Simulation summary

[r2SCAN+D3(BJ)-ATM] MgZnO2(100) slab in P-4m2, no. 115, 11.3 Å thick film: electron affinity χ = 3.38 eV
[HSE06 hybrid DFT] EuZnSbF, (100) film, about 8 Å thick, with Bi for the outermost Sb (remark: doubtful): electron affinity χ = 2.67 eV
[HSE06 hybrid DFT] CsAuH3(100) slab in I4/mmm, no. 139, 12.5 Å thick film: electron affinity χ = 1.79 eV
[BEEF-vdW] beta-NaBH4(001) slab in P42/nmc, no. 137, 11.6 Å thick film: electron affinity χ = 1.62 eV
[DFT-LDA] ScSe2, neutral vacant Se site (4-fold site) in a sheet, 36-site supercell: electron affinity χ = 4.58 eV
[TM] SnSi6C(010) slab in Cm, no. 8, 7.3 Å thick film: electron affinity χ = 4.50 eV
[HSE06 hybrid DFT] Rb2Na3Br5(010) slab in C2/m, no. 12, 6.7 Å thick film: electron affinity χ = 1.81 eV
[r2SCAN meta-GGA] In2Ga2P3As in P3m1, (11-20) surface, 4.0 Å film: electron affinity χ = 3.64 eV